| compound | case | functional | remark | result |
|---|---|---|---|---|
| the reaction CH3NC(CH3)O* + O* → CH3C(O)NCH2* + OH* on Ru(0001) | - | harmonic transition-state theory on r2SCAN+rVV10//rev-vdW-DF2 | the same calculation in rev-vdW-DF2 missed its lab check on barriers | log10 of the forward rate constant in s⁻¹ (200 °C, per site at unit coverages) -1.9; log10 of the forward rate constant in s⁻¹ (300 °C, per site at unit coverages) 0.6; log10 of the forward rate constant in s⁻¹ (400 °C, per site at unit coverages) 2.4; log10 of the backward rate constant in s⁻¹ (300 °C, per site at unit coverages) 4.3 |
| the reaction Si2H6* → SiH3SiH2* + H* on Mo(110) precovered with 10.7 O per nm² | 1.12 nm² cell | harmonic transition-state theory on r2SCAN+rVV10//rev-vdW-DF2 | the same calculation in rev-vdW-DF2 missed its lab check on clean surfaces' barriers; the layer rearranges into a higher form than its reference, and a lower one may exist; an adsorbate has partly split; an adsorbed state may be short-lived; it may split as it lands; the layer has a lower arrangement that the search missed; the barrier may be too low, as DFT didn't follow the whole path | log10 of the forward rate constant in s⁻¹ (200 °C) 7.5; log10 of the forward rate constant in s⁻¹ (300 °C) 8.6; log10 of the forward rate constant in s⁻¹ (400 °C) 9.4 |